DFT results

Q: What does DFT-PBEsol give for CdZr3 [I4/mmm]?
A: The volume is 21.2 Å³/atom.

Q: What does r2SCAN+D3(BJ)-ATM give for CuSF [C2/m]?
A: The volume is 14.5 Å³/atom.

Task: estimate the MACE-MPA-0 (machine-learned potential) result for monoclinic SnCdCuAgSe2S2 [C2, #5] (superlattice with a 1 + 1 repeat).
Answer: volume 25.2 Å³/atom

Task: estimate the Stillinger-Weber (force field) result for orthorhombic Zn2CdSeTe2 [C222, #21] (remark: doubtful: it relaxed to a cell whose proportions differ from the given one's by over 8%).
Answer: volume 26.1 Å³/atom

Task: estimate the MS-B86bl result for tetragonal yttrium scandium nitride YScN2 [P4/mmm, #123] (superlattice with a 1 + 1 repeat).
Answer: volume 13.3 Å³/atom

Q: What does hybrid DFT (HSE06) give for tetragonal Hf-Ni-Ag-Hg compound Hf2Ni8AgHg [P-4m2, #115] (superlattice with a 1 + 1 repeat)?
A: The volume is 13.0 Å³/atom.

Task: estimate the DFT-PBEsol result for monoclinic zirconium chromium vanadium carbide ZrCrV4C2 [C2/m, #12] (superlattice with a 2 + 2 repeat).
Answer: volume 11.4 Å³/atom

Task: estimate the DFT (r2SCAN) result for SrPt2GeSi [P4/nmm].
Answer: volume 19.0 Å³/atom

Task: estimate the MACE-MPA-0 (machine-learned potential) result for tetragonal ordered LiTa0.5Nb0.5FeSn [P-4m2, #115] (superlattice with a 1 + 1 repeat).
Answer: volume 14.1 Å³/atom

Task: estimate the PET-MAD-S 1.6+D3(BJ) (machine-learned potential) result for monoclinic SnMgSbAs [Cc, #9].
Answer: volume 30.5 Å³/atom

Task: estimate the MACE-MPA-0 (machine-learned potential) result for monoclinic Ni-Cu-Au compound Ni6CuAu [P2/c, #13] (superlattice with a 2 + 2 repeat).
Answer: volume 11.9 Å³/atom

Q: What does DFT-PBEsol give for monoclinic Ta-Nb-Cr-Co compound TaNbCr3Co [P2/m, #10] (superlattice with a 1 + 1 repeat)?
A: The volume is 13.1 Å³/atom.

Q: What does DFT (LDA) give for trigonal ordered Sr0.5Ca0.5AgAs0.5P0.5 [P-3m1, #164] (superlattice with a 2 + 2 repeat)?
A: The volume is 21.5 Å³/atom.

Q: What does r2SCAN+D3(BJ) give for monoclinic ordered Mo0.75W0.25Te0.5S0.5Se [Pm, #6] (superlattice with a 2 + 2 repeat)?
A: The volume is 21.2 Å³/atom.

Q: What does PET-OMat-S (machine-learned potential) give for tetragonal lanthanum titanium germanide LaTiGe [P4/nmm, #129]?
A: The volume is 24.1 Å³/atom.

Task: estimate the hybrid DFT (HSE06) result for monoclinic W-V-Re-Al compound WV2Re2Al [Pm, #6] (superlattice with a 2 + 2 repeat).
Answer: volume 14.7 Å³/atom

Q: What does DFT-PBEsol give for Ti6InSn [P21/m] (2 + 2 superlattice)?
A: The volume is 17.4 Å³/atom.

Q: What does OFR2 give for trigonal cobalt nickel iridium silicide CoNiIr4Si4 [P-3m1, #164] (superlattice with a 1 + 1 repeat)?
A: The volume is 13.3 Å³/atom.

Q: What does HSE12s give for BaSrPb4 [P2/m] (1 + 1 superlattice)?
A: The volume is 36.5 Å³/atom.

Task: estimate the DFT-PBEsol result for Sc2VPO8 [I-4m2] (1 + 1 superlattice).
Answer: volume 11.1 Å³/atom

Task: estimate the DFT (r2SCAN) result for trigonal BiAl2Cs2AsH2 [P3m1, #156] (superlattice with a 2 + 2 repeat).
Answer: volume 27.5 Å³/atom

Task: estimate the DFT (r2SCAN) result for trigonal ordered SrNiCuSi0.5Ge0.5 [P3m1, #156] (superlattice with a 2 + 2 repeat).
Answer: volume 19.3 Å³/atom

Q: What does PET-OMat-S (machine-learned potential) give for tetragonal ordered CoAlSi0.5Ge0.5 [P4/nmm, #129] (superlattice with a 2 + 2 repeat)?
A: The volume is 13.8 Å³/atom.

Q: What does DFT-PBEsol give for tetragonal Cs2Cd2PBi [P4mm, #99]?
A: The volume is 32.8 Å³/atom.